Compound & Space group & System & Theory & Remark & Result \\
\hline
beta-Si$_3$N$_4$ & - & silicon–titanium defect pair (Si$_\text{N}$–Ti$_\text{Si}$), charge +3, spin 1, on the N site with 3 Si at a mean 1.74 Å, about Cs symmetry, nucleus: Ti with 6 N at 2.47 to 2.61 Å and 3 Si at 2.71 to 2.80 Å, part of the defect and with the most spin & hybrid DFT (HSE06) & - & atomic spin population (Voronoi partitioning) 1.730 electrons; local s-channel spin population (PAW-sphere projection) 0.015 electrons; p-projected spin magnetization within the atom's PAW sphere 0.010 electrons; d-orbital spin population in the atom's PAW sphere 1.516 electrons \\
Si & - & gallium–selenium defect pair (Ga$_\text{Si}$–Se$_\text{Si}$), charge 0, spin 1/2, about C3v symmetry, nucleus: Si with 4 Si at 2.36 Å, 5.83 Å from the atom with the most spin, mean of 6 alike & hybrid DFT (HSE06) & probably depends on the cell's size & atomic spin population (Voronoi partitioning) 0.008 electrons; local s-channel spin population (PAW-sphere projection) 0.002 electrons; p-projected spin magnetization within the atom's PAW sphere 0.001 electrons \\
4H-SiC & - & magnesium–phosphorus defect pair (Mg$_\text{Si}$–P$_\text{C}$), 4H polytype, charge 0, spin 1/2, on the quasi-cubic site of C and the quasi-cubic site of Si, about Cs symmetry, nucleus: Si with 4 C at 1.87 to 1.91 Å, 1.88 Å from the atom with the most spin & r2SCAN on HSE06 geometries & - & atomic spin population (Voronoi partitioning) 0.005 electrons \\
monoclinic HfO$_2$ & - & fluorine–lanthanum defect pair (F$_\text{O}$–La$_\text{Hf}$), charge +1, spin 1/2, on the O site with 3 Hf at a mean 2.08 Å, about C1 symmetry, nucleus: La with 6 O at 2.28 to 2.43 Å and 1 F at 2.32 Å, part of the defect, 2.35 Å from the atom with the most spin & hybrid DFT (HSE06) & - & atomic spin population (Voronoi partitioning) 0.024 electrons; local s-channel spin population (PAW-sphere projection) 0.003 electrons; p-projected spin magnetization within the atom's PAW sphere 0.016 electrons; d-orbital spin population in the atom's PAW sphere 0.004 electrons; atomic f spin population ρ$_f$ (PAW sphere) 0.003 electrons \\
cassiterite (SnO$_2$) & - & scandium incorporated on the tin sublattice (Sc$_\text{Sn}$), charge 0, spin 1/2, about Cs symmetry, nucleus: Sn with 6 O at 2.01 to 2.18 Å, 2.18 Å from the atom with the most spin & DD-PBE0 on HSE06 geometries & - & atomic spin population (Voronoi partitioning) -0.006 electrons \\
monoclinic ZrO2 & P21/c & Nb on Zr's site next to interstitial F, charge -1, spin 1/2, about C1 symmetry, nucleus: Nb with 7 O at 1.97 to 2.39 Å, part of the defect and with the most spin & DD-PBE0 on HSE06 geometries & - & atomic spin population (Voronoi partitioning) 0.762 electrons \\
ordered Hf$_{0.5}$Zr$_{0.5}$O$_2$ & Pc & lanthanum–tungsten defect pair (La$_\text{Zr}$–W$_\text{Hf}$), polar orthorhombic phase, Hf and Zr in alternate (001) planes, charge -3, spin 1, about C1 symmetry, nucleus: La with 8 O at 2.22 to 2.65 Å, part of the defect, 3.66 Å from the atom with the most spin & r2SCAN on HSE06 geometries & - & atomic spin population (Voronoi partitioning) 0.011 electrons \\
wurtzite GaN & P63mc & Cd on Ga's site next to Mn on Ga's site, charge -1, spin 2, about Cs symmetry, nucleus: Mn with 4 N at 1.87 to 2.01 Å, part of the defect and with the most spin & PBEsol on HSE06 geometries & - & atomic spin population (Voronoi partitioning) 3.540 electrons \\